When germanium-site gold (Au_Ge) in phenacite-type germanium(IV) nitride (substituted fraction x = 1/18) is calculated with HSE06, the a-axis lattice constant is 7.956 Å, the c-axis lattice parameter is 3.093 Å and the lattice volume change on a per-atom basis is 0.234 %.
When a neutral Pt vacancy (next to 3 Ag and 9 Pt) in Pt3Ag (P-6m2) (36-atom cell, Pt-rich) is calculated with r2SCAN (remark: doubtful), the E_form is 1.4 eV.
When a (0001) slab of Co3Fe2 (t_film ≈ 10 Å, surface ∥ parent {111}_cubic, outermost Fe → Ni) is calculated with PBEsol+SOC, the work function is 5.1 eV.
When sulfur-site phosphorus (P_S) (site 1 of 3) in Ba2HfS4 (P21/m, #11) (substituted fraction x = 1/16) is calculated with HISS (remark: doubtful), the calculated widest band gap in the vicinity of the Fermi level is 1.713 eV.
We ran HSE06 on iridium-site copper (Cu_Ir) in Ga2Ir2LaSr (P-3m1, #164) (substituted fraction x = 1/8) and found that its mean density of states in a window of roughly ±0.4 eV centred on E_F is 0.489 states/eV per atom.
We ran PBEsol on the (110) surface of Fe5Co4 (I4/mmm) (5.9 Å film) and found that its work function is 5.0 eV.
We ran PBEsol on a (001)-oriented AgSiY surface (Pnma, #62) (11.9 Å thick film) and found that its work function is 3.1 eV.
When CoMoP2 (P63/mmc, #194) is calculated with r2SCAN, the mean density of states in a window of roughly ±0.4 eV centred on E_F is 0.386 states/eV per atom.
We ran r2SCAN on V substituting for Ti (6-fold site) in Ti3NiGe2Si2 (Pm) (1 in 12) and found that its ΔE_sub is 0.5 eV.
We ran r2SCAN on the (010) surface of Ba6PtS5 (C2/m) (20.1 Å film) and found that its E_vac − E_CBM is 2.0 eV.
When Mg5Se6Sr (C2/m, #12) is calculated with r2SCAN, the formation energy from the elements is -1.6 eV atom⁻¹.
We ran HSE12 on a (11-20)-oriented BaO6RuV surface (P312, #149) (5.1 Å thick film) (remark: not the ground state) and found that its highest spin moment of any atom is 0.470 μB.
When a (001)-oriented perovskite GaLuO3 surface (Pnma, #62) (10.3 Å thick film) is calculated with r2SCAN+rVV10, the E_vac − E_CBM is 3.3 eV.
When a nanosheet of Cu2Te (cuprous telluride) (Cmcm, #63) (2 layers thick) is calculated with LDA (remark: doubtful: the k-mesh, or the interpolation on it, may be too coarse), the mean density of states in a window of roughly ±0.2 eV centred on E_F is 0.591 states/eV per atom.
We ran LDA on the (001) face of Ag2Se (silver(I) selenide) (Pnma, #62) (13.8 Å thick film) and found that its E_vac − E_CBM is 5.4 eV.
When a (0001) slab of CoPd (slab thickness ca. 8 Å, Miller indices {111} referred to the underlying cubic lattice) is calculated with rMS-RPBEl, the work function is 4.8 eV.
When NaO7ScV2 (C2, #5) is calculated with HSE06, the atomic volume is 14 Å3/atom.
We ran PBEsol on ordered Cd0.2Hg0.2Zn0.6S (Pm, #6) and found that its formation energy from the elements is -0.6 eV atom⁻¹.
We ran r2SCAN on ordered Cd0.6Hg0.2Zn0.2S (P1, #1) and found that its a-axis lattice constant is 4.073 Å, its lattice parameter b is 5.795 Å and its c-axis lattice parameter is 10.85 Å.
When a (010)-oriented Cs2H5N surface (Cm, #8) (8.8 Å thick film) is calculated with HSE06, the E_vac − E_CBM is 0.6 eV.
When Ag2Al3 (R-3m) is calculated with HSE06 (remark: doubtful: it includes the strain energy of another functional's geometry), the formation energy from the elements is 0.0 eV atom⁻¹.
When a (100)-oriented GeTeU surface (I4/mmm, #139) (6.1 Å thick film) is calculated with PBEsol, the mean density of states in a window of roughly ±0.2 eV centred on E_F is 2.581 states/eV per atom, the spin polarisation near the Fermi level is 84.95 % and the highest spin moment of any atom is 2.076 μB.
We ran HSE06 on a (10-10)-oriented Al3AuRh2Zr3 surface (P-62m, #189) (18.8 Å thick film) and found that its work function is 3.8 eV.
When magnesium-site silver (Ag_Mg) in wolframite-type magnesium molybdate (substituted fraction x = 1/4) is calculated with SCAN+rVV10, the total magnetization of the cell is 1 μB and the highest spin moment of any atom is 0.491 μB.
When scandium-site zirconium (Zr_Sc) (next to 10 In and 2 Sc) in In7Sc3 (P-1, #2) (substituted fraction x = 1/9) is calculated with r2SCAN, the ΔE_sub is 0.2 eV.
We ran PBEsol on a (010)-oriented Cu2SiTe3 surface (Fdd2, #43) (6.2 Å thick film) and found that its surface energy per unit area is 0.3 J/m^2.
We ran PBEsol on neutral antisite arsenic on the gallium sublattice (As_Ga) in ordered Ga0.5Al0.5As0.5Sb0.5 (P-4m2, #115) (32-atom supercell, referenced to the pure elements) and found that its E_form is 1.5 eV.
When a (100)-oriented CuLa2Pd2 surface (Immm, #71) (9.1 Å thick film) is calculated with HISS+SOC (remark: doubtful: it includes the strain energy of another functional's geometry), the surface energy per unit area is 1.1 J/m^2.
We ran r2SCAN on silicon-site tin (Sn_Si) (site 1 of 2) in C6Nb3Si2W (P3m1, #156) (substituted fraction x = 1/6) and found that its ΔE_sub is 1.2 eV.
When a (001) film of YAuSi (about 12 Å thick (on the ordered crystal's own axes), with Nd for the outermost Y) is calculated with PBEsol, the highest spin moment of any atom is 3.462 μB.
We ran PBEsol on selenium-site iodine (I_Se) (3-fold site) in BCuSe2 (C2/m, #12) (substituted fraction x = 1/16) and found that its mean density of states in a window of roughly ±0.4 eV centred on E_F is 0.262 states/eV per atom.
We ran PBEsol on CoPd2Ni4 (R3m) and found that its mean density of states in a window of roughly ±0.4 eV centred on E_F is 1.405 states/eV per atom, its spin polarisation near the Fermi level is -62.27 % and its highest spin moment of any atom is 1.841 μB.